DFT results

Q: What does r2SCAN give for Al3In3PAs5 [P1]?
A: The average electron effective mass is 0.10 m_e.

Task: estimate the SCAN+rVV10 result for Rb2TeCl2Br4 [I4/m].
Answer: average electron effective mass 0.47 m_e

Task: estimate the r2SCAN+D3(BJ) result for Mg2CdZn2Se5 [Imm2].
Answer: average electron effective mass 0.16 m_e

Task: estimate the r2SCAN result for LiLuNiGe [F-43m].
Answer: average electron effective mass 0.52 m_e

Q: What does LDA give for InGa2TeSe2 [Cm]?
A: The average electron effective mass is 0.08 m_e.

Task: estimate the rev-vdW-DF2 result for a sheet of Bi2Sb4SeTe8 [Cm] (2 layers).
Answer: average electron effective mass 0.09 m_e

Task: estimate the PBEsol result for CuAgCd4Ga2Se8 [Pm] (remark: doubtful: the gap is so narrow that the bands may be inverted).
Answer: average electron effective mass 0.04 m_e

Q: What does rVV10 give for Ca2HFBrCl [I212121]?
A: The average electron effective mass is 0.62 m_e.

Task: estimate the r2SCAN result for ScAg3P2O8 [C2/m].
Answer: average electron effective mass 0.61 m_e

Task: estimate the MGGAC result for InAl2Ga2Sb5 [Imm2].
Answer: average electron effective mass 0.19 m_e

Task: estimate the PBEsol+D3(BJ) result for Sr2SnS3 [C2/c] (remark: doubtful).
Answer: average electron effective mass 0.57 m_e

Task: estimate the rVV10 result for InSbTe3 [Pnma] (remark: doubtful: the gap is so narrow that the bands may be inverted).
Answer: average electron effective mass 0.20 m_e

Task: estimate the HISS result for a freestanding sheet of TeSe2 [C2] (5-layer stack).
Answer: average electron effective mass 0.51 m_e

Q: What does LDA give for HfPt2S6 [R-3]?
A: The average electron effective mass is 1.01 m_e.

Q: What does r2SCAN+rVV10 give for FrRbCu2Te2 [Cm]?
A: The average electron effective mass is 0.24 m_e.

Q: What does PBEsol give for SrY2F8 [C2/m]?
A: The average electron effective mass is 0.85 m_e.

Task: estimate the HSE06 result for Ca4Al3GaAs4O4 [Cm].
Answer: average electron effective mass 0.30 m_e

Q: What does rev-vdW-DF2 give for a freestanding sheet of InSiS3 [C2/m] (number of layers: 1)?
A: The average electron effective mass is 0.58 m_e.

Task: estimate the rVV10 result for a freestanding sheet of Ga2TeSe [C2/m] (number of layers: 1).
Answer: average electron effective mass 0.16 m_e

Task: estimate the optB86b-vdW result for SrSiO3 [Pna21].
Answer: average electron effective mass 0.51 m_e

Q: What does GAM give for InAl3As3Sb [P3m1]?
A: The average electron effective mass is 0.08 m_e.

Q: What does GAM give for Hg2Zn5Cd3S2Te8 [P1]?
A: The average electron effective mass is 0.05 m_e.

Q: What does r2SCAN give for Cd2Be4Se5S [P1]?
A: The average electron effective mass is 0.25 m_e.

Task: estimate the GAM result for a sheet of MgBi2Te4 [R-3m] (2 layers).
Answer: average electron effective mass 0.10 m_e